Simulation summary

## amorphous In-Ga-Zn-O (In:Ga:Zn = 1:2:1), O atom (bonded to 1 In, 1 Ga and 1 Zn; 2.84 Å from the defect) at an O vacancy holding two H (charge +2; as one H on metal and a hydroxyl; the missing O was bonded to 1 In, 2 Ga and 1 Zn; nearest metals Ga at 1.7 Å, Ga at 2.2 Å, In at 2.4 Å, Zn at 2.5 Å and Zn at 3.6 Å)
HSE06 on r2SCAN geometries results
remark: such values missed their lab check; a learned potential made the glass
C_Q (e²qQ/h) of ¹⁷O: 5.08 MHz

## InGaZnO$_{4}$ in a low-density amorphous state at 5.53 g/cm³, O atom (bonded to 2 In, 1 Ga and 1 Zn; 3.46 Å from the defect) at an O vacancy holding two H (charge +2; as one H on metal and a hydroxyl; the missing O was bonded to 3 In and 1 Ga; nearest metals Ga at 1.9 Å, In at 2.3 Å, In at 2.4 Å, In at 2.6 Å and In at 3.5 Å)
HSE06 on r2SCAN geometries results
remark: such values missed their lab check; a learned potential made the glass; includes a lasting rearrangement of the glass
C_Q (e²qQ/h) of ¹⁷O: 2.02 MHz

## amorphous In-Ga-Zn oxide (In:Ga:Zn = 4:2:3), O atom (bonded to 1 In, 1 Ga and 1 Zn; 2.52 Å from the defect) at an O vacancy (charge 0; the missing O was bonded to 2 In, 1 Ga and 1 Zn; nearest metals In at 1.7 Å, Zn at 1.9 Å, In at 2.5 Å, Ga at 2.6 Å and Zn at 3.5 Å)
LAK on r2SCAN geometries results
remark: such values missed their lab check; a learned potential made the glass; it may ionize in a larger cell
C_Q (e²qQ/h) of ¹⁷O: 3.41 MHz

## amorphous In-Ga-Zn-O (In:Ga:Zn = 1:1:2), O atom (bonded to 1 Ga and 2 Zn; 2.64 Å from the defect) at interstitial H (charge +1; as a hydroxyl; nearest metals Zn at 2.4 Å, Zn at 2.6 Å, Zn at 2.9 Å, In at 2.9 Å and In at 3.4 Å)
LAK on r2SCAN geometries results
remark: such values missed their lab check; a learned potential made the glass
C_Q (e²qQ/h) of ¹⁷O: 3.18 MHz

## amorphous In-Ga-Zn-O (In:Ga:Zn = 2:1:1), O atom (bonded to 3 In and 1 Zn; to 4 In without the defect; 3.85 Å from the defect) at interstitial H (charge +1; as a hydroxyl; nearest metals Ga at 2.4 Å, In at 2.5 Å, Zn at 2.6 Å, In at 2.6 Å and Zn at 3.0 Å)
HSE06 on r2SCAN geometries results
remark: such values missed their lab check; a learned potential made the glass
C_Q (e²qQ/h) of ¹⁷O: -3.99 MHz

## amorphous indium zinc oxide with an atomic In:Zn ratio of 2:1, O atom (bonded to 1 In and 3 Zn; 3.61 Å from the defect) at an O vacancy holding two H (charge +2; as one H on metal and a hydroxyl; the missing O was bonded to 2 In and 2 Zn; nearest metals In at 2.0 Å, Zn at 2.1 Å, In at 2.7 Å, Zn at 3.3 Å and Zn at 3.4 Å)
HSE06 on r2SCAN geometries results
remark: such values missed their lab check; a learned potential made the glass
C_Q (e²qQ/h) of ¹⁷O: 2.69 MHz

## amorphous indium zinc oxide with an atomic In:Zn ratio of 1:3, O atom (bonded to 2 In and 1 Zn; 2.82 Å from the defect) at an O vacancy (charge 0; the missing O was bonded to 4 Zn; nearest metals Zn at 1.5 Å, Zn at 1.9 Å, Zn at 2.2 Å, Zn at 2.3 Å and Zn at 3.3 Å)
HSE06 on r2SCAN geometries results
remark: such values missed their lab check; a learned potential made the glass; includes a lasting rearrangement of the glass
C_Q (e²qQ/h) of ¹⁷O: 4.11 MHz

## amorphous In-Ga-Zn oxide (In:Ga:Zn = 1:3:2), O atom (bonded to 2 Ga and 1 Zn; 3.50 Å from the defect) at interstitial H (charge +1; as a hydroxyl; nearest metals Ga at 2.4 Å, Zn at 2.5 Å, Zn at 2.8 Å, Zn at 2.9 Å and Zn at 2.9 Å)
r²SCAN results
remark: such values missed their lab check; a learned potential made the glass
C_Q (e²qQ/h) of ¹⁷O: 4.04 MHz
asymmetry parameter of the nuclear quadrupole interaction: 0.86

## amorphous In-Ga-Zn oxide (In:Ga:Zn = 5:1:6), O atom (bonded to 2 In, 1 Ga and 1 Zn; 2.85 Å from the defect) at an O vacancy holding one H (charge -1; as H on metal; the missing O was bonded to 1 In and 3 Zn; nearest metals Zn at 1.6 Å, Zn at 1.8 Å, In at 2.0 Å, Zn at 2.2 Å and Zn at 3.1 Å)
LAK on r2SCAN geometries results
remark: such values missed their lab check; a learned potential made the glass; it may ionize in a larger cell; metals trap two of the electrons, and in HSE06 such forms are almost never as stable as charge +1
C_Q (e²qQ/h) of ¹⁷O: 1.55 MHz

## amorphous gallium zinc oxide with an atomic Ga:Zn ratio of 5:1, O atom (bonded to 3 Ga; 3.52 Å from the defect) at interstitial H (charge -1; as a hydroxyl; nearest metals Ga at 2.3 Å, Zn at 2.8 Å, Ga at 3.0 Å, Ga at 3.1 Å and Ga at 3.1 Å)
LAK on r2SCAN geometries results
remark: such values missed their lab check; a learned potential made the glass; metals trap two of the electrons, and in HSE06 such forms are almost never as stable as charge +1
C_Q (e²qQ/h) of ¹⁷O: 5.64 MHz

## amorphous In-Ga-Zn-O (In:Ga:Zn = 5:1:3), O atom (bonded to 3 In; 2.93 Å from the defect) at interstitial H (charge -1; as a hydroxyl; nearest metals Zn at 2.6 Å, In at 2.6 Å, Zn at 3.0 Å, In at 3.0 Å and In at 3.2 Å)
HSE06 on r2SCAN geometries results
remark: such values missed their lab check; a learned potential made the glass; it may ionize in a larger cell; metals trap two of the electrons, and in HSE06 such forms are almost never as stable as charge +1; includes a lasting rearrangement of the glass
C_Q (e²qQ/h) of ¹⁷O: 4.28 MHz

## amorphous In-Ga-Zn-O (In:Ga:Zn = 1:4:1), O atom (bonded to 1 In, 2 Ga and 1 Zn; to 1 In and 2 Ga without the defect; 3.51 Å from the defect) at interstitial H (charge -1; as a hydroxyl; nearest metals Ga at 2.4 Å, Ga at 2.5 Å, In at 2.6 Å, Ga at 2.7 Å and In at 2.9 Å)
LAK on r2SCAN geometries results
remark: such values missed their lab check; a learned potential made the glass; metals trap two of the electrons, and in HSE06 such forms are almost never as stable as charge +1; includes a lasting rearrangement of the glass
C_Q (e²qQ/h) of ¹⁷O: 3.18 MHz

## amorphous indium gallium oxide with an atomic In:Ga ratio of 3:1, O atom (bonded to 4 In; 3.61 Å from the defect) at interstitial H (charge -1; as H on metal; nearest metals In at 1.8 Å, In at 2.0 Å, Ga at 3.3 Å, Ga at 3.4 Å and Ga at 3.5 Å)
LAK on r2SCAN geometries results
remark: such values missed their lab check; a learned potential made the glass; usually not the lowest form at this charge; includes a lasting rearrangement of the glass
C_Q (e²qQ/h) of ¹⁷O: 1.83 MHz

## amorphous In-Ga-Zn-O (In:Ga:Zn = 1:1:4), O atom (bonded to 1 In and 3 Zn at 1.93 to 2.16 Å), defect-free quenched configuration #2
r²SCAN results
remark: such values missed their lab check; a learned potential made the glass
C_Q (e²qQ/h) of ¹⁷O: -1.98 MHz
asymmetry parameter of the nuclear quadrupole interaction: 0.12

## amorphous In-Ga-Zn-O (In:Ga:Zn = 2:1:2), O atom (bonded to 2 In, 1 Ga and 1 Zn; 3.16 Å from the defect) at an O vacancy holding one H (charge +1; as H on metal; the missing O was bonded to 3 In and 1 Ga; nearest metals Ga at 1.9 Å, In at 2.2 Å, In at 2.4 Å, In at 2.5 Å and Ga at 3.4 Å)
HSE06 on r2SCAN geometries results
remark: such values missed their lab check; a learned potential made the glass
C_Q (e²qQ/h) of ¹⁷O: 2.83 MHz

## amorphous indium zinc oxide with an atomic In:Zn ratio of 1:1, O atom (bonded to 2 In and 2 Zn; 2.47 Å from the defect) (the lower in coupling of 2 such) at interstitial H (charge -1; as H on metal; nearest metals Zn at 1.7 Å, Zn at 1.8 Å, In at 2.8 Å, Zn at 2.9 Å and Zn at 3.1 Å)
HSE06 on r2SCAN geometries results
remark: such values missed their lab check; a learned potential made the glass; usually not the lowest form at this charge
C_Q (e²qQ/h) of ¹⁷O: 1.64 MHz